zinc-blende mercury selenide, Cr-for-Hg substitution, 1/16 substitution / r2SCAN+rVV10 / net spin magnetization integrated over the cell: 3.926 Bohr magnetons / maximum atom-resolved spin moment: 3.528 Bohr magnetons